(100)-(2×1) Si0.5Ge0.5 with a single H on each dimer atom, having adsorbed 2.4 HF per nm², A = 1.23 nm² per surface cell by r²SCAN+rVV10 (remark: a rebuilt layer, which a real surface needn't reach; from a provisional projection; one random arrangement of the alloy) -> mean ICOHP prior to modification of the retained back-bonds to Ge and Si neighbours, for surface Si later bound to 1 newly introduced H -5.34 eV, ICOHP averaged over the intact back bonds from surface Si carrying 1 added H to its Ge and Si neighbors, after modification -5.45 eV